Calculated properties

| crystal | system | functional | remark | result |
|---|---|---|---|---|
| Si DB (Si_3 back-bonded) near SiO2/Si0.75Ge0.25(001), with Si0.75Ge0.25 strained to Si | 0.8 Å into the Si0.75Ge0.25 from interface 2, total charge +1, reaction: Si-H + H in a bond of the channel → bare Si + H2 | r2SCAN + transition-state theory with a kT/h prefactor | one path at one site in one model; the reactants have a lower arrangement; the same calculation in HSE06 missed its lab check | log10(k_forward [s⁻¹]), ZPE included, at 125 °C 3.1; log10(k_forward [s⁻¹]), ZPE included, at 400 °C 7.4 |
| Ge DB (Ge_2Si back-bonded) near SiO2/relaxed Si0.25Ge0.75(001) | 0.5 Å into the Si0.25Ge0.75 from interface 2, total charge +1, reaction: Ge-H + H in a bond of the channel → bare Ge + H2 | HSE06 + transition-state theory with a kT/h prefactor | one path at one site in one model; the reactants have a lower arrangement; this method missed its lab check | log10(k_forward [s⁻¹]), ZPE included, at 125 °C 1.6; log10(k_forward [s⁻¹]), ZPE included, at 400 °C 6.4 |
| O₂Si-back-bonded Si dangling bond near the SiO2/Si(111) interface | 1.4 Å into the amorphous SiO2 from interface 1, total charge 0, reaction: Si• + H2 → Si-H + H | r2SCAN+rVV10 + transition-state theory with a kT/h prefactor | one path at one site in one model; the released atom ends up bonded, not free; an end point may not be fully relaxed; more than one step, with one saddle converged; the same calculation in HSE06 missed its lab check | log10(k_forward [s⁻¹]), ZPE included, at 125 °C 7.1; log10(k_forward [s⁻¹]), ZPE included, at 400 °C 9.7 |
| N dangling bond (backed by two Si and one Ga) near the interface of Si3N4 on the polar faces of GaN | 1.3 Å into the amorphous Si3N4 from interface 1, the Ga face, (0001), of GaN against Si3N4, total charge 0, reaction: N-H + H′2 → N-H′ + HH′ | HSE06 + transition-state theory with a kT/h prefactor | one path at one site in one model; an end point may not be fully relaxed; more than one step, with one saddle converged; not checked against measurements | log10(k_forward [s⁻¹]), ZPE included, at 125 °C -0.9; log10(k_forward [s⁻¹]), ZPE included, at 400 °C 5.0 |
| a Ga dangling bond (backed by three As) near the interface of HfO2 on GaAs(110) | 1.0 Å into the GaAs from interface 1, the upper (110) face of GaAs against HfO2, total charge 0, reaction: Ga• + H2 → Ga-H + H | r2SCAN + transition-state theory with a kT/h prefactor | one path at one site in one model; the H2 is bound to the site; the released atom ends up bonded, not free; not checked against measurements | log10(k_forward [s⁻¹]), ZPE included, at 125 °C 5.1; log10(k_forward [s⁻¹]), ZPE included, at 400 °C 8.5 |
| O dangling bond (backed by one Ge) near the interface of GeO2 on Ge(001) | 5.0 Å into the amorphous GeO2 from interface 2, total charge 0, reaction: O-H + H′2 → O-H′ + HH′ | HISS + transition-state theory with a kT/h prefactor | one path at one site in one model; not checked against measurements | log10(k_forward [s⁻¹]), ZPE included, at 125 °C -25.3; log10(k_forward [s⁻¹]), ZPE included, at 400 °C -9.4; log10 of the reverse-reaction rate per second with zero-point vibrational energy correction, 125 °C -25.3; log10 of the reverse-reaction rate per second with zero-point vibrational energy correction, 400 °C -9.4 |
| a regular Si-O bond near the interface of HfO2/SiO2 on Si(001) | 1.7 Å into the amorphous SiO2 from interface 1, the upper (001) face of Si against SiO2, total charge 0, reaction: among the atoms of Si-O + H2O, a step that breaks Hf-O and O-H and forms O-H and Si-O | RPBE + transition-state theory with a kT/h prefactor | one path at one site in one model; a more direct path may be much lower; not checked against measurements | log10(k_forward [s⁻¹]), ZPE included, at 125 °C -21.5; log10(k_forward [s⁻¹]), ZPE included, at 400 °C -7.2; log10 of the reverse-reaction rate per second with zero-point vibrational energy correction, 125 °C 7.7; log10 of the reverse-reaction rate per second with zero-point vibrational energy correction, 400 °C 10.1 |
| regular O atom near the a-HfO2/a-InGa3Zn2O8 interface | 1.7 Å into the amorphous InGa3Zn2O8 from interface 2, total charge +1, reaction: O-H → H on another O, sought towards the channel's middle | HSE06 + transition-state theory with a kT/h prefactor | one path at one site in one model; not checked against measurements | log10(k_forward [s⁻¹]), ZPE included, at 125 °C 8.1; log10(k_forward [s⁻¹]), ZPE included, at 400 °C 10.3; log10 of the reverse-reaction rate per second with zero-point vibrational energy correction, 125 °C 0.1; log10 of the reverse-reaction rate per second with zero-point vibrational energy correction, 400 °C 5.6 |